Calculations on tricarbonyl(trimethylenemethane)ruthenium adsorbed on a full inhibitor layer of (dimethylamino)trimethylsilane (bound by SiMe3(NMe2) + H* → SiC3H9* + C2H7N; 3.4 per nm²), less one molecule per cell, on a-TiO2 (4.1 OH/nm²) (A = 1.46 nm², P = 10 Pa) with transition-state theory on r²SCAN+rVV10 (remark: not checked against measurements; one patch of a glass that a learned potential made; with estimated vibrations) yield a log10 of the equilibrium fractional coverage by the intact molecule at 250 °C, ignoring reactions of -8.6. Calculations on a surface Hf atom (bonded to 6 O, and to N of the adsorbate; 1.8 Å below the adsorbate-free surface's top heavy atom; one of 2 alike) beside reacted Zr(NMe2)4 (split into C6H18N3Zr (on Hf and O) and C2H7N (with H from the slab, with no bond to the surface)) on hydroxylated m-HfO2(-111) with terminal and bridging OH coverages of 2.3 and 2.3 nm⁻² (adsorbate coverage of 0.76 per nm²) with r²SCAN ΔSCF on r²SCAN+rVV10 geometries (remark: its lab check passed, but had no case like this; other products may be lower; less sure for a transition metal in a compound) yield a Hf 4f7/2 core-level shift with respect to the substrate line of -0.05 eV, an initial-state Hf 4f7/2 chemical shift referenced to the substrate signal of -0.02 eV and a final-state (screening) contribution to the Hf 4f7/2 binding energy shift from the substrate line of -0.03 eV. Calculations on a free-standing 0.55 nm diameter [110] nanowire of Mo2N (I41/amd) (12 atoms per repeat, as Mo8N4) with PBEsol on rescaled r²SCAN geometries (remark: this method missed its lab check on elements' work functions; partly reconstructed from the ideal cut; counted from a Fermi level inside its gap) yield an electron work function of 3.99 eV. With rev-vdW-DF2, we obtain for an ordered monolayer of the alcohol C4H10O (R-OH → RO* + ½ H2, R = butyl) on Ru(0001) (clean surface) (1-molecule cell, 3.97 molecules/nm²) a number of tail bonds in the gauche conformation of 0 per cell, an average number of bonds to the surface of 3 per molecule and an average adsorbate–substrate bond length d(O–Ru) of 2.18 Å. With r²SCAN with semicore states, we obtain for an O atom (bonded to 3 Ga at 1.87 to 2.00 Å) in amorphous Ga-Zn oxide (Ga:Zn = 5:1) (defect-free, quenched sample 2) (remark: such values missed their lab check; a learned potential made the glass) a ¹⁷O C_Q of 5.52 MHz. With DFT (PBEsol), we obtain for the interstitially O-doped asymmetric Σ75 52.2° (3 -4 0)/(2 -11 10) GB of CsCl-type NiAl (site 17 of 141, sorted from most to least stable with an ML potential, 0.81 solute atoms nm⁻²) (remark: not checked against measurements; may depend on the cell's size) a segregation energy (segregated site minus most favorable site in bulk NiAl) of -1.28 eV. With HISS, we obtain for missing O atom with F added, near the boundary of amorphous Al2O3 on amorphous SiO2 (at a depth of 0.6 Å in amorphous Al2O3 from interface 1) (remark: one site in one model; includes a wider rearrangement of the stack; an unsure charge correction; the same calculation in HSE06 missed its lab check) a thermodynamic transition level ε(+1/-1) relative to the valence band maximum of amorphous Al2O3 of 5.42 eV. Calculations on CH3C/γ-TiAl(110) (Al-terminated) (lateral cell area: 1.37 nm²) with rev-vdW-DF2 (remark: not checked against measurements; the surface itself rearranges) yield an average formation energy per adsorbate with respect to CH4 and H2 gases, 8.8 adsorbates/nm² of 2.05 eV and an average formation energy per adsorbate with respect to CH4 and H2 gases, 9.5 adsorbates/nm² of 2.13 eV. Calculations on a Ga atom (bonded to 4 O at 1.84 to 1.87 Å) (the higher in coupling of 2 such) in amorphous phase of In-Ga-Zn-O with 2:2:1 cation stoichiometry (melt-quench model no. 8, without defects) with HSE06 on r²SCAN geometries (remark: such values missed their lab check; a learned potential made the glass; the sign means little, as η is near 1) yield a C_Q(⁷¹Ga) of 12.8 MHz. With transition-state theory on RPBE with r²SCAN+rVV10's prefactor, we obtain for a single Ru adatom on two layers of pseudomorphic Mo on Ta(110) (remark: not checked against measurements; the added element's arrangement is assumed) a hopping rate per path in the easiest direction at 25 °C of 100 s⁻¹, a hopping rate per path in the easiest direction at 100 °C of 11000 s⁻¹, a hopping rate per path in the easiest direction at 250 °C of 2.4e+06 s⁻¹ and a hopping rate per path in the easiest direction at 400 °C of 4.6e+07 s⁻¹. Calculations on the gas-phase dissociation P(NMe2)3 → P(NMe2)2 + NMe2 with PBE0-D3(BJ)//ωB97X-D3(BJ) (remark: not checked against measurements) yield a BDE(0 K) of 2.78 eV. With r²SCAN molecular dynamics, we obtain for one impact of a neutral 15 eV Ar atom on Cl-terminated Si(100)-(2×1) (one Cl per dimer atom) (incident along the normal, aimed at a point 0.1 Å from the highest atom, which is Cl, on a line that passes 0.10 Å from Cl 1.9 Å above the top and 0.67 Å from Si at the top, slab at 0 K, depths below the host's highest atom, negative above it) (remark: one trajectory, not a mean) a projectile depth d(t = 103.6 fs) of -4.04 Å and a projectile depth d(t = 145.6 fs) of -4.56 Å. Calculations on CoCp(CO)2 adsorbed on bare W(110) (molecularly adsorbed at 0.88 per nm²) with r²SCAN+rVV10 (remark: at best metastable, as a reacted form is lower in r2SCAN+rVV10) yield a closest bonding distance of adsorbate Co to surface W of 2.60 Å, a closest bonding distance of adsorbate O to surface W of 2.15 Å, a closest bonding distance of adsorbate C to surface W of 2.10 Å, a largest change in d(C–O) from the free to the adsorbed molecule of 0.225 Å, a largest change in d(Co–C) from the free to the adsorbed molecule of 0.202 Å and a maximum adsorption-induced C–C bond length change of -0.018 Å. With r²SCAN+rVV10 on rescaled rev-vdW-DF2 geometries, we obtain for interstitial nitrogen beneath the stepped Ir(211) surface (1.4 N atoms/nm², lowest-energy site within 2.15 Å below the surface) (remark: the same calculation in rev-vdW-DF2 missed its lab check on pure metals) an energy of absorption per N atom from NH3 gas with release of 3/2 H2 gas (negative if exothermic) of 2.60 eV and a relative energy vs. surface N of 2.34 eV. With DFT (r2SCAN), we obtain for a missing Si atom (v_Si) in zircon-type hafnium silicate (spin-polarized, total moment 1 μB at charge state -1 and 2 μB at charge state -2, not the lowest-energy structure but a metastable one at charge state -2) (remark: one charge is never the lowest (negative U); a lower electronic state was found; such values missed their lab check) a PL band width W(0 K) for hole capture by the -2 state of 0.52 eV. With a collision-limit estimate on ωB97M(2)//PBE0-D3(BJ), we obtain for the gas-phase reaction SiMe(OMe)3 → Si(OMe)3 + Me (remark: not checked against measurements) a common logarithm of an upper bound on the high-pressure-limit rate constant in s⁻¹ at 200 °C of -27.2, a common logarithm of an upper bound on the high-pressure-limit rate constant in s⁻¹ at 300 °C of -19.3 and a common logarithm of an upper bound on the high-pressure-limit rate constant in s⁻¹ at 400 °C of -13.7. With HSE06 + transition-state theory with a kT/h prefactor, we obtain for near-interfacial V_O in an amorphous Al2O3/InGaZn4O7 bilayer, both layers amorphous (0.2 Å into the amorphous InGaZn4O7 from interface 2, total charge 0, reaction: the O vacancy + H2 → 2 H on its cations) (remark: one path at one site in one model; an end point may not be fully relaxed; not checked against measurements) a common logarithm of the forward rate coefficient in s⁻¹, with zero-point correction, at 125 °C of 4.5 and a common logarithm of the forward rate coefficient in s⁻¹, with zero-point correction, at 400 °C of 8.2. Calculations on an O atom (bonded to 1 In, 1 Ga and 2 Zn at 1.97 to 2.16 Å) in glassy InGaZnO4 (melt-quench model no. 7, without defects) with LAK on r²SCAN geometries (remark: such values missed their lab check; a learned potential made the glass) yield a ¹⁷O C_Q of -1.78 MHz. Calculations on an O atom (bonded to 1 In and 3 Zn; 2.53 Å from the defect) at an O vacancy holding two H (charge 0; as two H on metals; the missing O was bonded to 4 In; nearest metals In at 2.1 Å, In at 2.2 Å, In at 2.2 Å, In at 2.3 Å and Zn at 3.5 Å) in amorphous indium zinc oxide with an atomic In:Zn ratio of 1:1 with DFT (r2SCAN) (remark: not checked against measurements; a learned potential made the glass; with the core hole its sign may differ) yield an initial-state chemical shift of the O 1s binding energy from its mean in the defect-free film of -0.16 eV and an O 1s binding energy shift without final-state effects, relative to the same atom in the absence of the defect of -0.16 eV. Calculations on CCHCHCHCC* → CCHCHCHC* + C* on Al/Sc-terminated Al3Sc(111) with harmonic transition-state theory on RPBE//rev-vdW-DF2 yield a log10 of the forward rate constant in s⁻¹ at 200 °C of 3.0, a log10 of the forward rate constant in s⁻¹ at 300 °C of 4.7 and a log10 of the forward rate constant in s⁻¹ at 400 °C of 5.9. With ωB97M-V/SMD//B3LYP-D4, we obtain for Si–N bond cleavage by aqueous NH2O⁻ in the silicon nitride cluster model Si(OH)3-N(SiH3)2 (3 extra explicit H2O, [etchant] = 1 M, associative pathway) (remark: this method missed its lab check; ωB97M-V's Si-N barriers are far below those from measured etch rates) a ΔE‡_elec(gas) contribution to ΔG‡ (25 °C) of 66.8 kJ mol⁻¹, a contribution of implicit solvation to the free energy of activation at 25 °C of -4.3 kJ mol⁻¹, a zero-point correction to the Gibbs free energy barrier at 25 °C of 0.8 kJ mol⁻¹, a thermal enthalpy component of the free energy barrier at 25 °C of -3.7 kJ mol⁻¹ and a contribution of the entropy of activation to ΔG‡ at 25 °C (−TΔS‡) of 11.1 kJ mol⁻¹. Calculations on the gas-phase dissociative electron attachment e⁻ + TiCl3(NC4H8) → TiCl3 + NC4H8⁻ (ligand: pyrrolidino) with r²SCAN-D4//ωB97X-D3(BJ) (remark: not checked against measurements) yield a 0 K thermochemical limit for the reaction of 2.73 eV. With ωB97M-V/C-PCM//B3LYP-D4, we obtain for the aqueous oxidation of the Si-H bond of Si(SiH3)3-H (a cluster model of silicon) by H2O2 with HF (+3 explicit H2O, [preassociated etchant] = 1 M, one-step oxidation) (remark: this method missed its lab check; B3LYP-D4 and ωB97M-V disagree, so the saddle may be misplaced; probably too high, as this functional overestimates saddles with a long O-O bond) an activation free energy at 25 °C (largest rise from the reactants or any earlier minimum) of 168.7 kJ mol⁻¹ and a log10(k_Eyring/s⁻¹) per bond at 25 °C with 1 mol/L pre-associated etchant of -16.8. With scalar-relativistic CCSD(T), we obtain for an isolated pair of neutral Mg and Ca atoms (lowest electronic state found, classical scattering by the repulsive part of the potential, by centre-of-mass energy) (remark: not checked against measurements; less sure, as one determinant describes the pair poorly) an elastic momentum-transfer cross section Qm at 100 eV of 3.27 Å², an elastic momentum-transfer cross section Qm at 300 eV of 1.63 Å², an elastic momentum-transfer cross section Qm at 1000 eV of 0.723 Å² and an elastic momentum-transfer cross section Qm at 3000 eV of 0.305 Å². Calculations on the reaction CH4* → CH3* + H* on Si-terminated hexagonal MoSi2(10-11) with RPBE//rev-vdW-DF2 yield a transition-state energy relative to the adsorbed reactant of 1.78 eV and an ETS − E(gas-phase reactant) of 1.84 eV. With HISS, we obtain for Cl_O in amorphous Ga-Zn oxide (Ga:Zn = 1:1) (site: O, original coordination: 2 Ga (1.84, 1.86 Å) + 1 Zn (1.94 Å), Fermi level: CBM, reference states: ½Cl2 and ½O2) (remark: a learned potential made the glass; not checked against measurements; one site in one model) a ΔEf (charge +1) of 2.95 eV. Calculations on polar orthorhombic (Pca21) Hf0.5Zr0.5O2 with Ti on 6.25% of the cation sites ((001) film at +1% biaxial strain, one quasi-random Hf15Zr15Ti2O64 cell) with r²SCAN+rVV10 yield an average Born effective charge of Ti of 5.27 e, an average Born effective charge of Hf of 5.27 e, an average Born effective charge of Zr of 5.35 e and an average Born effective charge of O of -2.65 e. Calculations on aqueous-phase scission of the gallium–oxygen bond in Ga(OH)2(H2O)-OGa(OH)2(H2O) (a molecular model for Ga2O3) by the Cl⁻ ion (1 M etchant, 3 more waters treated explicitly, bond from the metal to the incoming group forms first) with ωB97M-V/SMD//B3LYP-D4 (remark: this method missed its lab check; the metal has fewer neighbors than in many solids, so may react far more easily than its film; the metal may hold too few waters; ωB97M-V's barriers on metals are below measured ones; forms with a further bridge, which can be much lower, were left out) yield a ΔE‡_elec(gas) contribution to ΔG‡ (25 °C) of 35.6 kJ mol⁻¹, a contribution of implicit solvation to the free energy of activation at 25 °C of -10.6 kJ mol⁻¹, a zero-point correction to the Gibbs free energy barrier at 25 °C of -2.1 kJ mol⁻¹, a thermal enthalpy component of the free energy barrier at 25 °C of -2.2 kJ mol⁻¹ and a contribution of the entropy of activation to ΔG‡ at 25 °C (−TΔS‡) of 4.7 kJ mol⁻¹. With HSE06 on r²SCAN+rVV10 geometries, we obtain for Pca2₁ HfO2 with 6.25% Al on cation sites, compensated by vacancies on 1.56% of O sites ((001)-oriented film at -1% biaxial strain, single Hf30Al2O63 special quasirandom structure) (remark: not checked against measurements) a computed Eg (counting any defect levels) of 5.45 eV. Calculations on the reaction O-H* + SnI4 → O-SnI3* + HI (first ligand exchange) on hydroxylated rutile SnO2(110), with 4.7 terminal OH and 4.7 bridging OH per nm² (1.29 nm² cell) with r²SCAN+rVV10 (remark: not checked against measurements; sensitive to the slab's thickness) yield a pre-reaction adsorption energy, negative when bound of -0.63 eV. With DFT (r2SCAN), we obtain for C substituting for Si at the (131) twin boundary in C54 TiSi2 (1.37 solute atoms per nm², with a the shortest axis and c the longest) a shortest C–Si interatomic distance of 1.80 Å, a shortest C–Ti interatomic distance of 2.17 Å, a Bader charge on the carbon solute of -2.53 e and a Δδn (normal expansion, relative to clean GB) of 0.02 Å. Calculations on the reaction RhO(EtCp)* → RhO* + (EtCp)* on Rh(211) with harmonic transition-state theory on RPBE//rev-vdW-DF2 (remark: a bond is so stretched that an adsorbate may be little more than its pieces; the saddle has no imaginary mode on a rigid slab; the barrier may be far too high, as the path may not begin at the reactant's lowest pose) yield a log10 of the forward rate constant in s⁻¹ at 200 °C of 9.5, a log10 of the forward rate constant in s⁻¹ at 300 °C of 10.0 and a log10 of the forward rate constant in s⁻¹ at 400 °C of 10.4.